Simulation summary

H_ad on the Si-terminated Mo₃Si(110) slab already bearing 3.7 PF₃ adsorbates per nm², in-plane cell area 1.35 nm²
functional: rev-vdW-DF2
shortest bond from adsorbate H to surface Mo: 1.72 Å